Simulation summary

Compound  System  Theory  Remark  Result
α-cristobalite SiO2(101) surface with 4.9 single silanol groups per nm²  N atom (in C7H17HfN2O2; bonded to 2 C and Hf; one of 2 alike) of the adsorbed product of the step O-Hf(NEtMe)3* + HCOOH → O-Hf(NEtMe)2(O2CH)* + HNEtMe (earlier: Hf(NEtMe)4 binds at O-H and loses NEtMe as HNEtMe), coverage = 0.61/nm2  r2SCAN+rVV10  the product may have lower forms  smallest bond length d(N–C) 1.45 Å; length of the longest nitrogen–carbon bond 1.47 Å; internuclear distance of the nitrogen-hafnium bond 2.01 Å; vertical distance above the highest heavy atom of the adsorbate-free surface 2.4 Å
clean (110)-oriented GaSb surface  reaction InCl(g) → InCl* (adsorption of a growth species), 1.58 nm² slab cell  HSE06-D3(BJ)//r2SCAN+rVV10  not checked against measurements  reaction energy for adsorption (negative if exothermic) -1.73 eV